DFT results

With r2SCAN+D3(BJ), we obtain for CdPbF6 (R-3) (remark: doubtful) a hole mass (harmonic mean over directions) of 6.484 m_e.
With LAK, we obtain for the barium zirconium titanium oxide Ba3ZrTi2O9 (Amm2, orthorhombic) (remark: doubtful) a hole mass (harmonic mean over directions) of 1.438 m_e.
Calculations on Cu2TiSe2Te (Imm2, orthorhombic) ((001) biaxial strain, ε = +3%) with PBEsol (remark: doubtful: the gap is so narrow that the bands may be inverted) yield a hole mass (harmonic mean over directions) of 0.398 m_e.
With rVV10, we obtain for C8H10P2 (P21/c, monoclinic) (remark: doubtful) a hole mass (harmonic mean over directions) of 3.448 m_e.
With TM, we obtain for LiLa2AuO2Te2 (P-4m2, tetragonal) a hole mass (harmonic mean over directions) of 0.402 m_e.
Calculations on C6H7NSe3 (P21/m, monoclinic) with LDA (remark: doubtful) yield a hole mass (harmonic mean over directions) of 1.247 m_e.
With optB88-vdW, we obtain for V2OH2F2 (C2/c) (remark: doubtful) a hole mass (harmonic mean over directions) of 4.267 m_e.
With mBJ, we obtain for Mg3Cd3Se5Te (P3m1) a hole mass (harmonic mean over directions) of 0.458 m_e.